DFT results

Q: What does a mean-field microkinetic model on rev-vdW-DF2 (worse than guessing on published processes) give for thermal ALD of TiSi on Si-terminated TiSi(210) (axes b < c < a) from TiBr4, then SiHCl3, then H2 (doses: 10 Pa for 2 s then 100 Pa for 10 s then 100 Pa for 10 s, with 5 s purges) (remark: this model missed its lab check; no growth of TiSi; that may be false, as this functional puts deposition too far uphill)?
A: The net Si growth per cycle (200 °C) is 0.00 atoms/nm² and the net Ti growth per cycle (200 °C) is 0.00 atoms/nm².

Q: What does a mean-field microkinetic model on rev-vdW-DF2 (worse than guessing on published processes) give for thermal TiSi2 ALD on Si-terminated C49-TiSi2(021) (a < c < b) using TiBr4/SiH4 cycles (doses: 10 Pa for 2 s then 100 Pa for 10 s, with 5 s purges) (remark: this model missed its lab check; some by-products' volatility is assumed; no growth of TiSi2; that may be false, as this functional puts deposition too far uphill; not yet steady)?
A: The net Si growth per cycle (100 °C) is 0.00 atoms/nm² and the net Ti growth per cycle (100 °C) is 0.00 atoms/nm².

Task: estimate the a mean-field microkinetic model on RPBE//rev-vdW-DF2 (worse than guessing on published processes) result for the thermal ALD cycle WBr5 → purge → SiH4 → purge → H2 → purge for WSi2 on Si-terminated WSi2(112) of the tetragonal phase (doses: 10 Pa for 2 s then 100 Pa for 10 s then 100 Pa for 10 s, with 5 s purges) (remark: this model missed its lab check; growth from the precursor alone may be false; some by-products' volatility is assumed; saturation is unsure, as dense layers rebuild the surface; unlimited, CVD-like growth from an endless supply of gas, off the film's composition).
Answer: net Si growth per cycle (400 °C) 0.011 atoms/nm² and net W growth per cycle (400 °C) 1.1 atoms/nm²

Task: estimate the a mean-field microkinetic model on RPBE//rev-vdW-DF2 (worse than guessing on published processes) result for the TaSi2 film grown by thermal ALD from successive Ta(CH3)3Cl2, SiH4 and H2 exposures, in that order, on Si-terminated TaSi2(10-12) (doses: 10 Pa for 2 s then 100 Pa for 10 s then 100 Pa for 10 s, with 5 s purges) (remark: this model missed its lab check; the model has no sink for the precursor's carbon, so any that stays limits growth; saturation is unsure, as dense layers rebuild the surface; no growth of TaSi2; that may be false, as this functional puts deposition too far uphill).
Answer: net Si growth per cycle (100 °C) 0.00 atoms/nm², net Ta growth per cycle (100 °C) 0.00 atoms/nm², net Si growth per cycle (200 °C) 0.00 atoms/nm², net Ta growth per cycle (200 °C) 0.00 atoms/nm², net Si growth per cycle (300 °C) 0.00 atoms/nm² and net Ta growth per cycle (300 °C) 0.00 atoms/nm²